bixbyite In2O3 [Ia-3], Fe on In's site, S6-symmetric In site, charge +2, 3 unpaired electrons; r²SCAN; distance from Fe to O (the 6 nearest O) 1.91 Å; stretching force constant between Fe and O (the 6 nearest O) 3.2 eV/Å²